DFT results

With r2SCAN+rVV10, we obtain for the (001) surface of NaBi2OS2Cl in P4/nmm an E_surf of 0.26 J/m2.
With r²SCAN, we obtain for monoclinic LiCaPr₅C₂Br₁₀ in Cm (remark: 4f levels left out) a computed E_g^dir of 2.36 eV and a computed band-gap energy (incl. SOC) of 2.22 eV.
With r²SCAN, we obtain for monoclinic Y₃IrTe₂ in C2/m a heat of formation of -1.36 eV/atom.
Calculations on orthorhombic Ga₂SiSe₄ in I222 with r2SCAN+rVV10 yield a density of 4.44 g/cm³, a decomposition energy ΔE_d (compound minus competing phases) of 119 meV per atom and a cohesive energy of the solid of 3.58 eV/atom.
With r²SCAN, we obtain for monoclinic KSc₃Ta₂W₂O₁₆ in P2/c a heat of formation of -3.09 eV/atom.
Calculations on hexagonal La₃BeAlO₇ in P6₃ with r2SCAN+U yield a heat of formation of -3.54 eV/atom.
Calculations on orthorhombic CaMgHf₂O₆ in Pmc2₁ with r²SCAN yield a G of 85 GPa and a modulus of elasticity of 218 GPa.
With r²SCAN, we obtain for the tetragonal V₆ReFe (114) surface in I4/mmm an electron work function of 4.68 eV.
With the study of adsorption in HSE06 (starting from r2SCAN's structures), we obtain for the ilmenite-type ZnMnO₃ (0001) surface (slab: large) a H₂O adsorption energy (HSE06) of -0.65 eV and a NH₃ adsorption energy (HSE06) of -0.73 eV.
With DD-r2SCANH with spin-orbit coupling, we obtain for K3SiPo3 in C2/c a DD-r2SCANH minimum direct gap minus fundamental gap of 0.08 eV.
With r²SCAN, we obtain for the tetragonal RbBaTa₂Nb₃O₉ (001) surface in P4mm (remark: on the TaO2 side of (001), next to Ta) a kinetic barrier to dissociative adsorption of H₂ gas with the r2SCAN meta-GGA of 0.5 eV, a r²SCAN barrier height ΔE‡ for dissociating adsorbed H₂ of 0.73 eV, an energy of the H₂ dissociation transition state with the r2SCAN functional of 0.50 eV and a r²SCAN co-adsorption energy of adjacent H₂ fragments of 0.23 eV.
Calculations on the (116) surface of CdGeN2 in I-42d with r2SCAN+rVV10 yield an E_surf of 2.05 J/m2.
Calculations on orthorhombic Hf₃Os₂AuHg in Cmmm with revTPSS yield a density of 17.39 g/cm³ and a D(E_F) of 0.40 per eV per atom.
Calculations on monoclinic Ti₂GaAl₄Ge in C2/m with r²SCAN yield a net spin moment of 0.00 μ_B/atom.
Calculations on the (11-22) surface of LiBaSr2Mg2CuP4 in P3 with r²SCAN (remark: may be polar) yield an E_surf of 0.73 J/m2.
With r2SCAN+rVV10, we obtain for orthorhombic BaCdHfTe₄ in Ama2 a volume of 37.4 Å3/atom.
Calculations on the monoclinic CdIn₃GeN₅ (001) surface in P2₁ with r²SCAN yield an E_surf of 1.49 J/m2.
Calculations on tetragonal Cs₂Mg₂RhSb₃O₁₂ in P4̄ with HSE yield a computed band gap of 3.12 eV.
Calculations on tetragonal InTi₂OTe₂ in P4/mmm with r²SCAN yield a mean surface energy of the equilibrium morphology of 0.28 J/m2, an area fraction of the dominant facet family in the Wulff shape of 63 %, a particle flatness (Wulff model) of 4.64, an elongation of the crystal's equilibrium form of 1, a sphericity of the Wulff shape of 0.65 and a formation energy of a 5 nm nanoparticle of -1.251 eV/atom.
With r2SCAN+rVV10, we obtain for tetragonal KLiAgSbSe₄ in I4̄ a density of 4.49 g/cm³, a decomposition energy ΔE_d (compound minus competing phases) of 18 meV per atom and a cohesive energy of the solid of 3.10 eV/atom.
With r²SCAN, we obtain for orthorhombic PdPt₃Sc₄O₁₄ in Pmna a compression modulus of 224 GPa.
With r²SCAN, we obtain for Mg4Co7Ge in Amm2 a compression modulus of 116 GPa.
Calculations on triclinic Al₄Ge₉SiO₂₆ in P1 with r2SCAN+rVV10 yield a compression modulus of 261 GPa.
Calculations on a neutral N vacancy in U2SbN2 in I4/mmm (N-rich) with r²SCAN yield a defect formation enthalpy ΔH_f of 3.10 eV.